DFT-r2SCAN gives B on Mg's site next to Sc on Mg's site in MgO in Fm-3m (charge +2, Cs symmetry, local vibrational mode: the 3rd highest of 4, mostly of atoms other than the defect's B) (remark: its lab check passed, but had no case like this) a Δω$_{harm}$ (¹¹B→¹⁰B at defect B) of 2.3 cm^-1. DFT-r2SCAN predicts that C replacing P complexed with C replacing P in zinc-blende indium(III) phosphide (charge +2, Cs symmetry, local vibrational mode: the 5th highest of 5, in a phonon gap) (remark: its lab check passed, but had no case like this) has a change in harmonic wavenumber when both of the defect's carbon-12 atoms are replaced by carbon-13 of -3.8 cm^-1. DFT-r2SCAN gives C replacing O complexed with C replacing Al in α-aluminium oxide in R-3c (charge 0, C1 symmetry, local vibrational mode: the highest of 3, shared by the defect's C and C) (remark: its lab check passed, but had no case like this) a change in harmonic wavenumber when both of the defect's carbon-12 atoms are replaced by carbon-13 of -58.5 cm^-1. DFT-r2SCAN predicts that Si replacing Ga complexed with Be replacing Ga in wurtzite gallium(III) nitride (charge 0, Cs symmetry, local vibrational mode: the 3rd highest of 9, mainly a stretch of N-Si) (remark: may lie within the host's longitudinal optical band) has a ²⁸Si→³⁰Si isotope shift of the harmonic frequency for the defect's Si atom of -5.2 cm^-1 and a harmonic wavenumber shift Δν for ¹⁵N-for-¹⁴N substitution at one nitrogen atom 1.79 Å from the defect's silicon of -12.3 cm^-1. DFT-r2SCAN gives an O interstitial complexed with Hf replacing La in hexagonal lanthanum(III) oxide in P-3m1 (charge -1, C3 but nearly C3v symmetry, local vibrational mode: the highest of 4, an asymmetric Hf-O-O stretch) (remark: its lab check passed, but had no case like this; the structure may be metastable in r2SCAN) an isotopic shift in harmonic frequency when the defect's ¹⁶O is replaced by ¹⁸O of -27.3 cm^-1. DFT-r2SCAN gives a H interstitial defect complexed with Ge replacing Y in C-type yttrium(III) oxide (charge 0, C1 symmetry, local vibrational mode: the 2nd highest of 3, a bend or wag of H across its bond to O) a H→D isotope shift of the defect's harmonic vibrational frequency of -241.1 cm^-1, a harmonic isotopic frequency ratio ω_H/ω$_D$ (D substituted for the H atom of the defect) of 1.370 and a Δω$_{harm}$ (¹⁶O → ¹⁸O at an O site 1.00 Å from the defect H) of -1.4 cm^-1. DFT-r2SCAN gives S replacing C complexed with P replacing Si in 4H-silicon carbide (4H polytype, charge +1, Cs symmetry, local vibrational mode: the 2nd highest of 3, mostly of atoms other than the defect's P, in a phonon gap) (remark: its lab check passed, but had no case like this) a Δν$_{harm}$ (¹²C→¹³C, one C at 1.81 Å from defect P) of -17.9 cm^-1. DFT-r2SCAN predicts that a H interstitial defect complexed with S at a substitutional site in diamond (carbon) (charge 0, Cs symmetry, local vibrational mode: the highest of 3, mainly a stretch of S-H) has a H→D isotope shift of the defect's harmonic vibrational frequency of -893.4 cm^-1, a harmonic isotopic frequency ratio ω_H/ω$_D$ (D substituted for the H atom of the defect) of 1.398 and a harmonic isotope shift for ³²S → ³⁴S at an S atom 1.28 Å from the defect's H of -1.9 cm^-1. DFT-r2SCAN gives Ti replacing Hf complexed with Si replacing Hf in monoclinic hafnium dioxide (charge -1, C1 symmetry, local vibrational mode: the 2nd highest of 3, mainly a stretch of O-Si) (remark: its lab check passed, but had no case like this) a ²⁸Si→³⁰Si isotope shift of the harmonic frequency for the defect's Si atom of -5.1 cm^-1 and a Δω$_{harm}$ (¹⁶O → ¹⁸O at an O site 1.65 Å from the defect Si) of -31.0 cm^-1. DFT-r2SCAN predicts that an O interstitial defect complexed with a F interstitial defect in diamond-cubic germanium (at the measured lattice, charge -1, Cs symmetry, local vibrational mode: the 2nd highest of 2) (remark: the cell may be too small) has an isotopic shift in harmonic frequency when the defect's ¹⁶O is replaced by ¹⁸O of -18.6 cm^-1. DFT-r2SCAN predicts that a H interstitial defect complexed with Be replacing Al in zinc-blende aluminum arsenide in F-43m (charge 0, C3v symmetry, local vibrational mode: the 4th highest of 5, 2-fold degenerate, in a phonon gap) (remark: its lab check passed, but had no case like this) has a H→D isotope shift of the defect's harmonic vibrational frequency of -59.6 cm^-1 and a harmonic isotopic frequency ratio ω_H/ω$_D$ (D substituted for the H atom of the defect) of 1.229. DFT-r2SCAN gives Si replacing Ge complexed with Al replacing Ge in alpha-quartz germanium oxide in P3$_1$21 (charge -1, C1 symmetry, local vibrational mode: the 4th highest of 11, shared by the defect's Al and Si, in a phonon gap) (remark: its lab check passed, but had no case like this) a ²⁸Si→³⁰Si isotope shift of the harmonic frequency for the defect's Si atom of -5.8 cm^-1 and a Δω$_{harm}$ (¹⁶O → ¹⁸O at an O site 1.59 Å from the defect Si) of -8.2 cm^-1. DFT-r2SCAN predicts that C replacing O complexed with Al replacing Zr in HZO in Pc (polar orthorhombic phase, Hf and Zr in alternate (001) planes, charge +3, at a 3-fold site of O, C1 symmetry, local vibrational mode: the 3rd highest of 3) (remark: its lab check passed, but had no case like this; may lie within the host's longitudinal optical band) has a Δω$_{harm}$ (¹²C→¹³C at defect C) of -5.5 cm^-1. DFT-r2SCAN gives Si replacing In complexed with F replacing O in cubic indium sesquioxide (charge +2, C1 symmetry, local vibrational mode: the highest of 5, mainly a stretch of O-Si) (remark: its lab check passed, but had no case like this) a ²⁸Si→³⁰Si isotope shift of the harmonic frequency for the defect's Si atom of -9.5 cm^-1 and a Δω$_{harm}$ (¹⁶O → ¹⁸O at an O site 1.67 Å from the defect Si) of -24.3 cm^-1. DFT-r2SCAN gives Si replacing Zn complexed with Li replacing Zn in wurtzite zinc(II) oxide (charge +1, Cs symmetry, local vibrational mode: the 2nd highest of 8 found about its light atoms, mainly a stretch of O-Si) (remark: its lab check passed, but had no case like this; further local modes may be missing) a ²⁸Si→³⁰Si isotope shift of the harmonic frequency for the defect's Si atom of -12.1 cm^-1 and a Δω$_{harm}$ (¹⁶O → ¹⁸O at an O site 1.66 Å from the defect Si) of -13.6 cm^-1. DFT-r2SCAN predicts that interstitial H next to interstitial H in alpha-SnO in P4/nmm (charge +2, C1 symmetry, local vibrational mode: the 2nd highest of 6, mainly a stretch of O-H) (remark: the structure may be metastable in r2SCAN) has a deuterium isotope shift of the vibrational frequency in the harmonic approximation (both defect H atoms replaced by D) of -881.9 cm^-1, a ratio of harmonic wavenumbers before and after replacing both H atoms in the defect with deuterium of 1.373 and a Δω$_{harm}$ (¹⁶O → ¹⁸O at an O site 0.99 Å from the defect H) of -10.8 cm^-1.